r2SCAN + T-matrix and Boltzmann transport run on 3C-SiC (space group F4̄3m, No. 216), Cl_C defect, defects of charge +3 at 1×10²⁰ cm⁻³, 300 K, single-mode relaxation time approximation, no scattering by free electrons or holes (remark: this method missed its lab check on dopants that give free carriers; the defect's scattering is probably a little low; may not be converged in the phonon mesh) finished: phonon frequency (below which 50% of the heat is carried) = 2.7 THz, phonon mean free path (below which 50% of the heat is carried) = 1300 nm